First-principles data

2-nm TiN containing Ca-doped Σ5(210) grain boundaries; PBE with saddles; log10 lifetime (h): 18.8; E$_{sol}$(Cu): 2.63 eV; activation energy for copper migration: 0.598 eV; GB energy: 0.291 J/m2